Calculated properties

Within r²SCAN+rVV10, MgCp2 adsorbed on bare In0.5Ga0.5As(110) (coverage 0.69 × 10¹⁴ cm⁻², molecular state) (remark: partly dissociated, with a bond stretched by over 18%; the alloy is an ordered stand-in) is found to have a shortest bond from adsorbate Mg to surface As of 2.58 Å, a shortest bond from adsorbate C to surface Ga of 2.21 Å, a largest change in Mg-C bond length on adsorption of 1.387 Å, a largest change in C-C bond length on adsorption of -0.036 Å and a largest change in C-H bond length on adsorption of 0.010 Å.